Calculated properties

r2SCAN+U shifted to the HSE06 gap predicts that InMoOF2 (P4/mmm) has a RI at 589 nm (polarization ⊥ c) of 2.54 and a real part of the refractive index for E ∥ c at 589 nm of 2.76.
r2SCAN+rVV10 gives the 119Sn Mössbauer parameters of CaMgSnAs$_{2}$ (#36) a Sn Mössbauer isomer shift with respect to CaSnO$_{3}$ or SnO$_{2}$ of 2.73 mm/s, a Mössbauer quadrupole splitting of tin of 1.26 mm/s, a zz component of the Sn electric-field-gradient tensor in its principal axis system of -15.1 ×10²¹ V/m² and a (V$_{xx}$ − V$_{yy}$)/V$_{zz}$ at the Sn site of 0.20.
r2SCAN+rVV10 gives CaB$_{2}$N$_{2}$H$_{10}$ (#5) an average Bader volume of Ca of 12.6 Å³, an average Bader volume of B of 2.9 Å³, an average Bader volume of N of 15.3 Å³ and an average Bader volume of H of 7.1 Å³.
r2SCAN+rVV10 gives C$_{8}$H$_{3}$F$_{2}$NO (#19) a ΔH$_{f}$ of -0.27 eV/atom.
r²SCAN predicts that CoIr$_{3}$ (#59) has a volume magnetization μ$_{0M}$ of 0.63 T and a degree of spin polarisation at the Fermi energy of -16 %.
r²SCAN gives V$_{4}$Cr$_{3}$Co (#47) a volume magnetization μ$_{0M}$ of 0.14 T and a degree of spin polarisation at the Fermi energy of -27 %.
r²SCAN gives BaSO4 (I41/amd) an ab-plane hole mass of 2.8 m_e and a c-axis hole effective mass of 2.6 m_e.
r²SCAN predicts that BaAg$_{2}$O$_{3}$ (#59) has an interband contribution to ε$_{2}$ at 0.5 eV of 7.6, an interband contribution to ε$_{2}$ at 0.75 eV of 5.9, an interband contribution to ε$_{2}$ at 1 eV of 0.59, an interband contribution to ε$_{2}$ at 1.25 eV of 0.14, an interband contribution to ε$_{2}$ at 1.5 eV of 1.5 and an interband contribution to ε$_{2}$ at 2 eV of 1.3.